Simulation summary

HgZnSSe (R3m) was studied in DFT-PBE, where its formation enthalpy equals -0.43 eV atom⁻¹.
Within DFT-PBEsol, cubic lead zirconate (Pm-3m) is found to have a formation enthalpy of -2.53 eV atom⁻¹.